Simulation summary

| Compound | Case | Theory | Remark | Homogeneous-switching coercive field from the path's steepest slope, forward [MV/cm] | Backward intrinsic coercive field (maximum-slope estimate from the switching path) [MV/cm] |
|---|---|---|---|---|---|
| polar Pca2₁ phase of Hf₀.₂₅Zr₀.₇₅O₂ with 3.12 cat.% Ce | stress-free, one quasi-random Zr24Hf7CeO64 cell, uniform polarization reversal with the polar and spacer layers swapping roles | r2SCAN+rVV10 | this method missed its lab check; another path to the same state is lower; real films switch at far lower fields | 16.1 | 16.0 |